Simulation summary

1. ZnSe (zinc selenide), Sb on the Zn site (Sb_Zn), charge state +1, free-carrier scattering neglected: r²SCAN + T-matrix and Boltzmann transport (remark: this method missed its lab check on dopants that give free carriers; the defect's scattering is probably a little low) phonon thermal conductivity at 300 K and a defect density of 1 × 10¹⁷ cm⁻³ 18.1 W/(m·K), lattice thermal conductivity κL (300 K, 1e18 defects/cm³) 17.6 W/(m·K), κph (T = 300 K, n_def = 1 × 10¹⁹ cm⁻³) 15.1 W/(m·K), κL at 300 K with 1 × 10²⁰ defects/cm³ 9.48 W/(m·K), phononic thermal conductivity at 300 K with 1 × 10²¹ defects per cubic centimetre 3.95 W/(m·K)
2. GaN (gallium nitride), Nb on the Ga site (Nb_Ga), q = +1, S = 1/2, no electron-phonon scattering, defect density 1e20 cm⁻³, orientational average: r²SCAN + T-matrix and Boltzmann transport (remark: this method missed its lab check on dopants that give free carriers; leaves out scattering by the defect's spin or reorientation) lattice thermal conductivity κL at 300 K in the mass-only approximation for defect scattering 208 W/(m·K)
3. 3C-silicon carbide [#216], Li on the Si site (Li_Si), 1 × 10^20 defects per cm^3, each with charge -1 and 2 unpaired electrons, no phonon scattering by free carriers: PBEsol (partly with r²SCAN force constants) + T-matrix and Boltzmann transport (remark: the same calculation in r2SCAN missed its lab check on dopants that give free carriers; the defect's scattering is probably a little low; leaves out scattering by the defect's spin or reorientation; may not be converged in the phonon mesh; rough, as its electronic state depends on the k-points; sensitive to a small gap between the defect's levels) LTC at 300 K with the defect modelled solely by changes in interatomic force constants 196 W/(m·K)
4. ZnInGaO4 (indium gallium zinc oxide) [#160], Y on the In site (Y_In), ordered cell, neutral defect density 1e20 cm⁻³: r²SCAN + T-matrix and Boltzmann transport (remark: this method missed its lab check; the real, disordered material conducts heat much less well) phonon thermal conductivity parallel to the c-axis at T = 300 K 17.0 W/(m·K)
5. GaAs (gallium arsenide), Ta on the Ga site (Ta_Ga), charge state +2, free-carrier scattering neglected, defect concentration 1 × 10²⁰ cm⁻³: PBEsol (partly with r²SCAN force constants) + T-matrix and Boltzmann transport (remark: the same calculation in r2SCAN missed its lab check on dopants that give free carriers; the defect's scattering is probably a little low; from a small supercell, whose images affect the defect strongly) lattice thermal conductivity at 300 K with a boundary scattering length of 20 nm 4.20 W/(m·K), lattice thermal conductivity at 300 K with a boundary scattering length of 100 nm 7.27 W/(m·K), lattice thermal conductivity at 300 K with a boundary scattering length of 1000 nm 11.6 W/(m·K)
6. rutile tin dioxide, Mg in an interstitial position (Mg_i), charge state +2, free-carrier scattering neglected, directionally averaged: r²SCAN + T-matrix and Boltzmann transport (remark: this method missed its lab check on dopants that give free carriers; the defect's scattering is probably a little low) phonon thermal conductivity at 300 K and a defect density of 1 × 10¹⁷ cm⁻³ 47.1 W/(m·K), lattice thermal conductivity κL (300 K, 1e18 defects/cm³) 46.8 W/(m·K), κph (T = 300 K, n_def = 1 × 10¹⁹ cm⁻³) 44.5 W/(m·K), κL at 300 K with 1 × 10²⁰ defects/cm³ 32.2 W/(m·K), phononic thermal conductivity at 300 K with 1 × 10²¹ defects per cubic centimetre 14.5 W/(m·K)
7. Ge (germanium), substitutional Nb (Nb_Ge), charge-neutral, 1 unpaired spin, Nb relaxed off-center to an interstitial-like position next to a vacancy, 1 × 10²⁰ defects per cm³: r²SCAN + T-matrix and Boltzmann transport (remark: this method missed its lab check; leaves out scattering by the defect's spin or reorientation; rough, as its electronic state depends on the k-points) lattice thermal conductivity at 300 K with a boundary scattering length of 20 nm 5.08 W/(m·K), lattice thermal conductivity at 300 K with a boundary scattering length of 100 nm 8.17 W/(m·K), lattice thermal conductivity at 300 K with a boundary scattering length of 1000 nm 13.2 W/(m·K)
8. β-silicon nitride, Ir on the Si site (Ir_Si), charge state +1, free-carrier scattering neglected, directionally averaged: HSE06 (partly with r²SCAN force constants) + T-matrix and Boltzmann transport (remark: the same calculation in r2SCAN missed its lab check on dopants that give free carriers; the defect's scattering is probably a little low; this method makes the pure crystal's conductivity far too high) phonon thermal conductivity at 300 K and a defect density of 1 × 10¹⁷ cm⁻³ 202 W/(m·K), lattice thermal conductivity κL (300 K, 1e18 defects/cm³) 188 W/(m·K), κph (T = 300 K, n_def = 1 × 10¹⁹ cm⁻³) 132 W/(m·K), κL at 300 K with 1 × 10²⁰ defects/cm³ 52.2 W/(m·K)
9. wurtzite ZnO [P63mc], Cr on Zn's site, charge +2, 2 unpaired electrons, no free-carrier scattering, averaged over directions: r²SCAN + T-matrix and Boltzmann transport (remark: this method missed its lab check on dopants that give free carriers; the defect's scattering is probably a little low; leaves out scattering by the defect's spin or reorientation) phonon thermal conductivity at 300 K and a defect density of 1 × 10¹⁷ cm⁻³ 48.1 W/(m·K), lattice thermal conductivity κL (300 K, 1e18 defects/cm³) 47.9 W/(m·K), κph (T = 300 K, n_def = 1 × 10¹⁹ cm⁻³) 46.3 W/(m·K), κL at 300 K with 1 × 10²⁰ defects/cm³ 36.4 W/(m·K), phononic thermal conductivity at 300 K with 1 × 10²¹ defects per cubic centimetre 17.4 W/(m·K)
10. corundum-type gallium oxide, Si in an interstitial position (Si_i), charge state +4, free-carrier scattering neglected, defect concentration 1 × 10²⁰ cm⁻³, directionally averaged: PBEsol (partly with r²SCAN force constants) + T-matrix and Boltzmann transport (remark: the same calculation in r2SCAN missed its lab check on dopants that give free carriers; the defect's scattering is probably a little low) κL (300 K, massless defect, IFC perturbation only) 11.0 W/(m·K)
11. ZnTe (zinc telluride), O on the Te site (O_Te), 1 x 10^20 uncharged defects per cm³, oxygen relaxed away from the ideal site: r²SCAN + T-matrix and Boltzmann transport (remark: this method missed its lab check) lattice thermal conductivity at 300 K with a boundary scattering length of 20 nm 2.22 W/(m·K), lattice thermal conductivity at 300 K with a boundary scattering length of 100 nm 3.85 W/(m·K), lattice thermal conductivity at 300 K with a boundary scattering length of 1000 nm 6.15 W/(m·K)
12. rutile germanium dioxide [#136], Mg in an interstitial position (Mg_i), charge state +2, free-carrier scattering neglected, defect concentration 1 × 10²⁰ cm⁻³, directionally averaged: PBEsol (partly with r²SCAN force constants) + T-matrix and Boltzmann transport (remark: the same calculation in r2SCAN missed its lab check on dopants that give free carriers; the defect's scattering is probably a little low) κL (300 K, massless defect, IFC perturbation only) 29.5 W/(m·K)